Computed values

## ZrTi₃Si₃Ge (Pm), ε_biax = -2.4% in the (001) plane
r2SCAN+rVV10 results
DOS within ~0.2 eV of E_F: 0.289 states/eV per atom

## LuScTa₂O₈ (P2)
SevenNet-l3i5 (machine-learned potential) results
mean atomic volume: 12.3 Å³/atom

## Ga₂NSb (P3m1)
AM05 results
mean atomic volume: 19.2 Å³/atom

## HfSi (Pm3̄m)
DFT (PBEsol) results
remark: doubtful
Fermi-surface average of v_F: 3.143 10⁵ m/s

## Pb₂Nb₂O₇ (Fd3̄m), ε_biax = -0.8% in the (001) plane
DFT (PBE) results
theoretical smallest valence-to-conduction band gap at the same k-point: 1.088 eV

## ordered Ge₀.₅Si₀.₅O₂ (P4̄2₁m), ε_biax = +1.2% in the (001) plane
DFT (PBEsol) results
cell parameter a: 4.357 Å
c-axis lattice parameter: 5.544 Å
density: 5.198 g/cm3
⟨d_NN⟩: 1.793 Å
shortest center-to-vertex distance in the Ge coordination polyhedron: 1.875 Å
first-shell Ge bond distance (max.): 1.919 Å

## ReVS₃Te (P3m1)
SevenNet-l3i5 (machine-learned potential) results
remark: doubtful: it includes the strain energy of another functional's geometry
ΔH_f: -0.42 eV atom⁻¹

## ordered AlSb₀.₇₅As₀.₂₅ (P4̄3m)
PET-OMAD-S (machine-learned potential) results
mean atomic volume: 27.5 Å³/atom